Simulation summary

| crystal | symmetry | system | method | effective mass of electrons [m₀] |
|---|---|---|---|---|
| lead metaantimonate | P-31m, No. 162 | -4.5% biaxial strain parallel to (0001) | DFT (PBEsol) | 0.35 |